DFT results

Within PET-MAD-S 1.6 (machine-learned potential), tetragonal In8PdCa2 [P4/mmm] is found to have an incompressibility of 47 GPa.
orthorhombic GeSe2 [Fdd2] was studied in MACE-MPA-0 (machine-learned potential), where its incompressibility equals 18 GPa.
Within GGA-PBEsol, monoclinic Au6Pd2Cr [C2/m] (remark: not the ground state) is found to have an incompressibility of 175 GPa.
Within GGA-PBEsol, monoclinic Au2CuTe4 [C2/m] is found to have an incompressibility of 83 GPa.
Within PET-OMat-S (machine-learned potential), monoclinic In2MgSe2Te2 [C2] is found to have an incompressibility of 24 GPa.
tetragonal CoRhScSi2 [I-4m2] was studied in PET-OMat-S (machine-learned potential), where its incompressibility equals 156 GPa.
Within GGA-PBEsol, hexagonal Zn4Sc3Si2 [P-62m] is found to have an incompressibility of 105 GPa.
Within GGA-PBEsol, trigonal Sn2BaTe3 [P-3m1] is found to have an incompressibility of 41 GPa.
Within PET-OMAD-S+D3(BJ) (machine-learned potential), monoclinic V2ZnMg2O8 [C2/m] is found to have an incompressibility of 129 GPa.
Within GGA-PBEsol, monoclinic Ta3Hf2Si4 [P21/c] is found to have an incompressibility of 195 GPa.
Within MACE-MPA-0 (machine-learned potential), RbAg3Te2 [C2/m] is found to have an incompressibility of 12 GPa.
Within GGA-PBEsol, tetragonal ZnNiRhV [P4mm] is found to have an incompressibility of 203 GPa.
Within GGA-PBEsol, rhombohedral Zn4CuAu2 [R-3m] is found to have an incompressibility of 118 GPa.
Within GGA-PBEsol, Hf2Rh6C [Fm-3m] is found to have an incompressibility of 257 GPa.
Within SevenNet-l3i5 (machine-learned potential), orthorhombic Cu3InO2 [Ibam] (remark: doubtful: it relaxed to a cell whose proportions differ from the given one's by over 8%) is found to have an incompressibility of 75 GPa.
LiZrPtGa [F-43m] was studied in GGA-PBEsol, where its incompressibility equals 143 GPa.